First-principles data

Li2B2Se5 (Cmcm, orthorhombic), (021) facet by r2SCAN+rVV10 -> surface formation energy 0.24 J/m²
Zr4Os2N (Fd-3m, cubic), (110) facet by r²SCAN -> surface formation energy 2.25 J/m²